crystal  symmetry  method  result
tetragonal Mg2ZrZn  P4mm  r2SCAN meta-GGA  interband ε2 (3 eV) 19; interband ε2 (5 eV) 3.4
orthorhombic LiFeGeO4  Imma  r²SCAN+U  shear modulus 81.2 GPa; Young's modulus 204 GPa; Poisson ratio 0.26; density 4.65 g/cm³; hydrostatic bulk modulus 141 GPa; universal anisotropy index 0.54
monoclinic La5Ru2  C2/c  r2SCAN meta-GGA  volume 30.1 Å³/atom
monoclinic Gd6IrCl11  C2/m  r²SCAN+rVV10  nearest neighbours (Gd–Ir) 2.50 Å; nearest neighbours (Gd–Cl) 2.75 Å
tetragonal Y2CuAuAl6  P4mm  r2SCAN meta-GGA  resistivity times mean free path along worst axis 30.4 ×10⁻¹⁶ Ω m²
triclinic C20H14N2  P-1  r²SCAN+rVV10  energy of formation 0.15 eV/atom
monoclinic Sr2InSnN  P21/m  r²SCAN+rVV10  field gradient Vzz (In) 28.4 ×10²¹ V/m²; field gradient's asymmetry (In) 0.27; quadrupole coupling size (In) 531 MHz; highest NQR line (In) 88.0 MHz; field gradient Vzz (Sn) -3.65 ×10²¹ V/m²; field gradient's asymmetry (Sn) 0.48
tetragonal Pd5BiAs  P4/mmm  r2SCAN meta-GGA  plasma frequency 4.40 eV; rms Fermi velocity 4.23 ×10⁵ m/s; resistivity times mean free path 12.8 ×10⁻¹⁶ Ω m²; lowest plasma frequency 4.29 eV; highest plasma frequency 4.45 eV; resistivity times mean free path along best axis 11.8 ×10⁻¹⁶ Ω m²
orthorhombic Y3TaB7  Cmcm  r2SCAN meta-GGA  mean interband ε2 from 800 to 2500 nm 23
SrTeO4  C2/c  r2SCAN meta-GGA  distance to the next valence band 0.00 eV
cubic Ti6Sn2C  Fm-3m  r2SCAN meta-GGA  reflectance (450 nm) 44 %; reflectance (550 nm) 52 %; reflectance (633 nm) 46 %; reflectance (650 nm) 46 %
Ba3Hf2MoO9  C2/m  r²SCAN+U  mean Bader basin volume (Ba) 21.9 Å³; mean Bader basin volume (Hf) 9.8 Å³; mean Bader basin volume (Mo) 10.4 Å³; mean Bader basin volume (O) 13.2 Å³